second intermediate of Ti–O bond scission in Ti(OH)3–OTi(OH)3 (TiO2 cluster model) by aqueous H2O2 with an unbroken O–O bond, 3 further explicit waters, etchant at 1 mol/L, a path on which the metal first binds the new group; at this point: with the bond whole and a new group other than water on the metal by ωB97M-V/SMD//B3LYP-D4 → Ti-O Wiberg bond order (bond to the leaving group) 1.16
first intermediate in the aqueous cleavage of the Ti-O bond of TiF3-OSi(OH)3 (a cluster model of a silicate of Ti) by H3PO4, 3 further explicit waters, etchant at 1 mol/L, a path on which the metal first binds the new group; at this point: with the bond whole and a new group other than water on the metal by ωB97M-V/SMD//B3LYP-D4 → Ti-O Wiberg bond order (bond to the leaving group) 0.97, intrinsic atomic orbital charge on the central Ti 1.59 e, intrinsic atomic orbital charge on the leaving O -0.85 e
second intermediate in the aqueous cleavage of the Ti-O bond of TiF3-OSi(OH)3 (a cluster model of a silicate of Ti) by HF2⁻, 3 further explicit waters, etchant at 1 mol/L, a path on which the metal first binds the new group; at this point: with the bond whole and a new group other than water on the metal by ωB97M-V/SMD//B3LYP-D4 → Ti-O Wiberg bond order (bond to the leaving group) 0.72, intrinsic atomic orbital charge on the central Ti 1.63 e, intrinsic atomic orbital charge on the leaving O -0.95 e